DFT results

Q: What does r2SCAN+rVV10 give for K8BC7 in P1 (middle pair)?
A: The total magnetic moment per cell is 2 μB and the maximum atom-resolved spin moment is 0.170 μB.

Task: estimate the r2SCAN result for MgV3O4F4 in #6.
Answer: photon energy at which the absorption coefficient reaches 10 μm⁻¹ 0.608 eV, reflectance R at λ = 589 nm 2.146 %, index of refraction at 589 nm 1.309, absorption index k at 589 nm 0.138, index of refraction at 193 nm 1.982 and absorption index k at 193 nm 0.737